First-principles data

## Cu2 Ga3 Ho3 (Cmcm)
r2SCAN results
cell volume per atom: 19.6 Å3/atom

## ordered Ba₀.₅Sr₀.₅O (R-3m), interstitial Li
a hydrogen-like model (on r2SCAN's band mass) results
remark: a hydrogen-like estimate
donor CTL below the CB minimum: 0.01 eV
ionization energy of the deepest defect level, measured from the nearer band edge: 0.01 eV